Calculated properties

HSE06 on r²SCAN geometries gives an O atom (bonded to 3 Ga; 3.08 Å from the defect) at interstitial H (charge -1; as H on metal; nearest metals Ga at 1.5 Å, In at 2.7 Å, Ga at 2.8 Å, Ga at 3.5 Å and Ga at 3.6 Å) in amorphous InGaO_x (In/Ga = 1/2) (remark: such values missed their lab check; a learned potential made the glass; usually not the lowest form at this charge; includes a lasting rearrangement of the glass) a ¹⁷O C_Q of 5.55 MHz. HSE06 on r²SCAN geometries gives an O atom (bonded to 2 In and 2 Ga at 1.93 to 2.47 Å) in amorphous InGaO_x (In/Ga = 3/1) (pristine, quenched model 7) (remark: such values missed their lab check; a learned potential made the glass) a ¹⁷O C_Q of -2.47 MHz. DFT-r2SCAN gives an O atom (bonded to 1 In, 1 Ga and 2 Zn; 2.55 Å from the defect) at an O vacancy (charge +2; the missing O was bonded to 2 Ga and 2 Zn; nearest metals Ga at 2.1 Å, Zn at 2.2 Å, Zn at 2.3 Å, Ga at 2.4 Å and In at 3.4 Å) in amorphous InGaZnO4 (cooled at 3 K/ps) (remark: such values missed their lab check; a learned potential made the glass) a ¹⁷O C_Q of -3.70 MHz and an asymmetry parameter η of the electric field gradient tensor of 0.80. DFT-r2SCAN predicts that an O atom (bonded to 1 Ga and 3 Zn; 3.34 Å from the defect) at an O vacancy holding two H (charge +2; as one H on metal and a hydroxyl; the missing O was bonded to 2 Ga and 1 Zn; nearest metals Ga at 1.5 Å, Zn at 2.4 Å, Ga at 2.5 Å, Zn at 3.1 Å and Zn at 3.3 Å) in amorphous GaZnO_x (Ga/Zn = 1/1) (remark: such values missed their lab check; a learned potential made the glass) has a ¹⁷O C_Q of -2.89 MHz and an asymmetry parameter η of the electric field gradient tensor of 0.65. HSE06 on r²SCAN geometries gives an O atom (bonded to 3 In at 2.04 to 2.18 Å) in a-In2O3 (pristine, quenched model 7) (remark: such values missed their lab check; a learned potential made the glass) a ¹⁷O C_Q of 4.56 MHz. DFT-r2SCAN predicts that an O atom (bonded to 1 In and 2 Ga at 1.91 to 2.11 Å) in amorphous InGaO_x (In/Ga = 1/1) (pristine, quenched model 7) (remark: such values missed their lab check; a learned potential made the glass) has a ¹⁷O C_Q of 4.19 MHz and an asymmetry parameter η of the electric field gradient tensor of 0.41. DFT-r2SCAN predicts that an O atom (bonded to 2 Ga and 1 Zn; 1.76 Å from the defect) at interstitial H (charge -1; as a hydroxyl; nearest metals Zn at 2.4 Å, Ga at 2.4 Å, Zn at 2.5 Å, Zn at 2.6 Å and Ga at 2.6 Å) in amorphous multicomponent oxide with In, Ga and Zn cations in a mole ratio of 1:3:6 (remark: such values missed their lab check; a learned potential made the glass; metals trap two of the electrons, and in HSE06 such forms are almost never as stable as charge +1; includes a lasting rearrangement of the glass) has a ¹⁷O C_Q of 4.93 MHz and an asymmetry parameter η of the electric field gradient tensor of 0.55. DFT-r2SCAN predicts that an O atom (bonded to 2 In and 2 Zn; 2.70 Å from the defect) at an O vacancy holding two H (charge 0; as two H on metals; the missing O was bonded to 4 In; nearest metals In at 2.2 Å, In at 2.3 Å, In at 2.4 Å, In at 2.8 Å and Zn at 3.0 Å) in amorphous multicomponent oxide with In, Ga and Zn cations in a mole ratio of 2:1:3 (remark: such values missed their lab check; a learned potential made the glass; the sign means little, as η is near 1) has a ¹⁷O C_Q of -3.37 MHz and an asymmetry parameter η of the electric field gradient tensor of 0.97. LAK on r²SCAN geometries gives an O atom (bonded to 3 Ga; to 4 Ga without the defect; 3.03 Å from the defect) at interstitial H (charge +1; as a hydroxyl; nearest metals Ga at 2.3 Å, Ga at 2.3 Å, Ga at 2.5 Å, Ga at 2.5 Å and Ga at 3.1 Å) in a-Ga2O3 (remark: such values missed their lab check; a learned potential made the glass) a ¹⁷O C_Q of -4.10 MHz. HSE06 on r²SCAN geometries predicts that an O atom (of a hydroxyl; neighbours Ga at 1.89 Å (which has 4 O), In at 2.23 Å (6 O); H at 0.975 Å; 0.98 Å from the defect) at interstitial H (charge +1; as a hydroxyl; nearest metals Ga at 2.5 Å, In at 2.7 Å, In at 3.0 Å, Zn at 3.0 Å and Ga at 3.1 Å) in amorphous multicomponent oxide with In, Ga and Zn cations in a mole ratio of 1:2:1 (remark: such values missed their lab check; a learned potential made the glass; the sign means little, as η is near 1) has a ¹⁷O C_Q of 5.99 MHz and an asymmetry parameter η of the electric field gradient tensor of 0.98. HSE06 on r²SCAN geometries predicts that an O atom (bonded to 2 In and 1 Zn at 1.95 to 2.13 Å) in amorphous In-Zn oxide (In:Zn = 1:3) (defect-free, quenched sample 6) (remark: such values missed their lab check; a learned potential made the glass) has a ¹⁷O C_Q of 4.11 MHz. HSE06 on r²SCAN geometries predicts that an O atom (bonded to 1 In, 1 Ga and 2 Zn at 1.90 to 2.46 Å) in amorphous multicomponent oxide with In, Ga and Zn cations in a mole ratio of 2:1:2 (pristine, quenched model 7) (remark: such values missed their lab check; a learned potential made the glass) has a ¹⁷O C_Q of 4.75 MHz. HSE06 on r²SCAN geometries gives an O atom (bonded to 3 In at 2.02 to 2.15 Å) in amorphous InGaO_x (In/Ga = 2/1) (pristine, quenched model 5) (remark: such values missed their lab check; a learned potential made the glass) a ¹⁷O C_Q of 5.39 MHz. DFT-r2SCAN gives an O atom (bonded to 4 Zn; 3.93 Å from the defect) at interstitial H (charge -1; as a hydroxyl; nearest metals Zn at 2.4 Å, Zn at 2.4 Å, Zn at 2.4 Å, Zn at 2.6 Å and Zn at 2.7 Å) in amorphous InZnO_x (In/Zn = 1/5) (remark: such values missed their lab check; a learned potential made the glass; metals trap two of the electrons, and in HSE06 such forms are almost never as stable as charge +1; includes a lasting rearrangement of the glass; the sign means little, as η is near 1) a ¹⁷O C_Q of -1.48 MHz and an asymmetry parameter η of the electric field gradient tensor of 0.97. LAK on r²SCAN geometries predicts that an O atom (bonded to 1 In and 2 Ga; 2.93 Å from the defect) at interstitial H (charge +1; as a hydroxyl; nearest metals Ga at 2.3 Å, Zn at 2.5 Å, Ga at 2.7 Å, In at 2.7 Å and Ga at 3.0 Å) in amorphous In-Ga-Zn oxide (In:Ga:Zn = 3:2:1) (remark: such values missed their lab check; a learned potential made the glass) has a ¹⁷O C_Q of 4.68 MHz. HSE06 on r²SCAN geometries gives an O atom (bonded to 2 In, 1 Ga and 1 Zn; 3.59 Å from the defect) at interstitial H (charge -1; as H on metal; nearest metals Ga at 1.6 Å, Zn at 2.4 Å, Ga at 2.8 Å, Zn at 2.9 Å and Ga at 3.0 Å) in amorphous In-Ga-Zn oxide (In:Ga:Zn = 1:4:1) (remark: such values missed their lab check; a learned potential made the glass; usually not the lowest form at this charge) a ¹⁷O C_Q of 2.16 MHz. DFT-r2SCAN gives an O atom (bonded to 4 Zn at 1.92 to 2.10 Å) in amorphous GaZnO_x (Ga/Zn = 1/2) (pristine, quenched model 6) (remark: such values missed their lab check; a learned potential made the glass) a ¹⁷O C_Q of 3.73 MHz and an asymmetry parameter η of the electric field gradient tensor of 0.41. HSE06 on r²SCAN geometries gives an O atom (bonded to 3 Ga; 2.94 Å from the defect) at interstitial H (charge -1; as a hydroxyl; nearest metals Ga at 2.4 Å, Ga at 2.5 Å, Ga at 2.6 Å, Ga at 3.1 Å and Ga at 3.2 Å) in amorphous GaZnO_x (Ga/Zn = 5/1) (remark: such values missed their lab check; a learned potential made the glass; metals trap two of the electrons; includes a lasting rearrangement of the glass) a ¹⁷O C_Q of 4.92 MHz. DFT-r2SCAN gives an O atom (bonded to 1 In, 1 Ga and 2 Zn; 3.72 Å from the defect) at interstitial H (charge -1; as a hydroxyl; nearest metals Zn at 2.6 Å, Zn at 2.7 Å, Ga at 2.7 Å, In at 2.8 Å and Ga at 2.9 Å) in amorphous multicomponent oxide with In, Ga and Zn cations in a mole ratio of 1:3:2 (remark: such values missed their lab check; a learned potential made the glass; metals trap two of the electrons, and in HSE06 such forms are almost never as stable as charge +1) a ¹⁷O C_Q of 4.25 MHz and an asymmetry parameter η of the electric field gradient tensor of 0.74. DFT-r2SCAN predicts that an O atom (bonded to 4 In; 3.61 Å from the defect) at an O vacancy (charge +2; the missing O was bonded to 3 In; nearest metals In at 2.5 Å, In at 2.6 Å, In at 2.6 Å, In at 3.4 Å and In at 3.4 Å) in amorphous In-Zn oxide (In:Zn = 5:1) (remark: such values missed their lab check; a learned potential made the glass) has a ¹⁷O C_Q of -3.09 MHz and an asymmetry parameter η of the electric field gradient tensor of 0.80. HSE06 on r²SCAN geometries gives an O atom (bonded to 3 In; 3.73 Å from the defect) at interstitial H (charge +1; as a hydroxyl; nearest metals In at 2.6 Å, Ga at 2.7 Å, In at 2.7 Å, In at 2.9 Å and In at 3.0 Å) in amorphous multicomponent oxide with In, Ga and Zn cations in a mole ratio of 3:1:1 (remark: such values missed their lab check; a learned potential made the glass) a ¹⁷O C_Q of -3.98 MHz. HSE06 on r²SCAN geometries predicts that an O atom (bonded to 2 Ga and 1 Zn; 2.61 Å from the defect) at an O vacancy holding two H (charge +2; as one H on metal and a hydroxyl; the missing O was bonded to 2 Ga and 2 Zn; nearest metals Ga at 1.7 Å, Ga at 2.3 Å, Zn at 2.4 Å, Zn at 2.5 Å and Ga at 3.5 Å) in amorphous Ga-Zn oxide (Ga:Zn = 2:1) (remark: such values missed their lab check; a learned potential made the glass) has a ¹⁷O C_Q of 6.05 MHz. DFT-r2SCAN gives an O atom (bonded to 1 Ga and 3 Zn; 3.15 Å from the defect) at interstitial H (charge -1; as H on metal; nearest metals Zn at 1.8 Å, Zn at 1.8 Å, Zn at 2.6 Å, Zn at 2.8 Å and Zn at 2.8 Å) in amorphous GaZnO_x (Ga/Zn = 1/5) (remark: such values missed their lab check; a learned potential made the glass; usually not the lowest form at this charge) a ¹⁷O C_Q of 1.94 MHz and an asymmetry parameter η of the electric field gradient tensor of 0.70. HSE06 on r²SCAN geometries gives an O atom (bonded to 3 In at 2.06 to 2.10 Å) in amorphous In-Ga-Zn oxide (In:Ga:Zn = 4:1:1) (defect-free, quenched sample 6) (remark: such values missed their lab check; a learned potential made the glass) a ¹⁷O C_Q of 5.24 MHz.